Simulation summary

MgGeN<sub>2</sub> (P3m1), shear strain of +6.75% between the [1-100] and [0001] directions | GGA-PBEsol | average nearest-neighbor distance 1.871 Å | minimum first-shell distance around Mg 1.979 Å | maximum distance from Mg to its first-shell neighbors 2.152 Å
ReC<sub>2</sub> (P6<sub>3</sub>/mmc) | r²SCAN (remark: doubtful) | average nearest-neighbor distance 2.117 Å